Computed values

At the GW (G0W0 from PBE) level, SiC (space group P3m1) shows a calculated lowest direct bandgap of 3.108 eV. Experimentally, SiC (cubic, F-43m) has a smallest direct gap of 6.0 eV (300 K).

At the HSE06@PBE level, InCsS2 (space group I4/mcm) shows a calculated lowest direct bandgap of 3.125 eV.

At the HSE06@PBE level, Sn3HfS8 (space group R-3m) (-0.5% uniaxial strain along [1-100]) shows a calculated lowest direct bandgap of 1.600 eV.

According to DFT-HSE06, wurtzite AlAs (-0.75% uniaxial strain along [1-100]) has a calculated lowest direct bandgap of 2.571 eV. Measurements on unstrained AlAs (F-43m) find a smallest direct gap of 3.0 eV (300 K).

According to DFT-PBE, SnBaF4 (space group R-3m) has a calculated lowest direct bandgap of 4.004 eV.

At the DFT-PBE level, PtKS6I (space group P312) (remark: doubtful: the gap is so narrow that the bands may be crossed or inverted) shows a calculated lowest direct bandgap of 0.202 eV.

At the PBE0@PBE level, Bi2Te2Se (space group R-3m) (-1% biaxial strain in the (0001) plane) shows a calculated lowest direct bandgap of 0.832 eV. In the lab, Bi2Te2Se (R-3m) shows a band gap of 0.3 eV (n-type).

According to DFT-r2SCAN, AlSrGeH (space group P3m1) has a calculated lowest direct bandgap of 1.558 eV.